Calculated properties

Task: estimate the DFT-r2SCAN result for the chlorine–hafnium complex (Cl$_{O}$–Hf$_{Al}$) in corundum (aluminum oxide) (most stable geometry for each charge state) (remark: the pair may not be bound; not checked against measurements).
Answer: P$_{min}$ (q = +2, E$_{F}$ at VBM), lowest principal value of the elastic dipole tensor P$_{ij}$ (P > 0 for expansion) 25.4 eV, intermediate principal component of the defect elastic dipole in charge state +2, Fermi energy at the valence-band maximum, positive for a defect that expands the host 32.4 eV and most positive principal value of the elastic dipole tensor for charge state +2, Fermi level pinned at the VBM (positive for an expansive defect) 44.6 eV

Task: estimate the transition-state theory on r2SCAN+rVV10 result for the reaction Ge-O + NH3 → Ge-NH2 + H-O of one molecule with one Ge-O bond in amorphous GeO2 (at one 1.76 Å bond picked as typical, with the attacked Ge bonded to O at 1.74, O at 1.75, O at 1.76 and O at 1.77 Å, and the leaving O to 2 Ge at an angle of 126° to the bond) (remark: not checked against measurements; a learned potential made the glass; other bonds change too; the highest of 2 saddles; includes the molecule's move from another atom, where it may react more easily; rough, as the saddle's unstable mode wasn't resolved; the attacked bond doesn't fully break; a higher saddle may lie on the way; no tunnelling or back reaction).
Answer: lg A at 25 °C (prefactor A in s⁻¹, incl. ZPVE contribution) 13.0, log10(k/s⁻¹) at 400 °C, with the molecule already next to the bond -0.8, lg A at 400 °C (prefactor A in s⁻¹, incl. ZPVE contribution) 12.6, log10(k/s⁻¹) at 900 °C, with the molecule already next to the bond 4.8 and lg A at 900 °C (prefactor A in s⁻¹, incl. ZPVE contribution) 12.4